formula; symmetry; system; theory; remark; result
CsTlO2; R-3m; -; r2SCAN+D3(BJ)-ATM; -; static ε_r 16.0
MgPt3Ag2; P-3m1; -; WC; -; atomic volume 15.9 Å³/atom
ordered Si0.5Ge0.5O2; P1; -; r2SCAN; -; "lattice parameter a 4.901 Å; cell length b 7.393 Å; unit-cell parameter c 7.434 Å; density 3.509 g/cm^3; average nearest-neighbor distance ⟨d_NN⟩ 1.652 Å; shortest center-to-vertex distance in the Ge coordination polyhedron 1.729 Å"
ordered BeHg2Te0.5Se2.5; Cm; -; LDA; doubtful: it includes the strain energy of another functional's geometry; formation energy -0.34 eV atom⁻¹
ordered Na0.5Li0.5BeAs; P-3m1; on the lattice of NaLiBe2P2; HSE06; -; computed E_g (direct) 2.583 eV
Zn4SnTe5; I4/mmm; -; HSE06; -; DOS within ~0.2 eV of E_F 0.215 states/eV per atom
Ti2Ru3; I4/mmm; -; PET-OMat-S (machine-learned potential); -; formation energy -0.43 eV atom⁻¹
AgAuCuSbSe4; I-4; -; r2SCAN; -; "DOS within ~0.4 eV of E_F 0.361 states/eV per atom; maximum zone-centre phonon frequency ω_max of the modelled cell 201.0 cm-1; formation energy referenced to the I-42m phases of Ag2CuSbSe4 and Au2CuSbSe4 1.505 meV per atom"
MgBe2SeS2; Cc; +1.2% uniaxial strain along [001]; PBEsol; -; atomic volume 17.7 Å³/atom
ordered HgBe2S1.5Se1.5; P3m1; -; PET-MAD-S 1.6 (machine-learned potential); -; atomic volume 19.3 Å³/atom
ordered Mg0.75Zn0.25Se; R-3m; -; BEEF-vdW; -; CBM effective mass 0.27 m0
ZrAgGe2; P4/nmm; -; r2SCAN; -; atomic volume 18.1 Å³/atom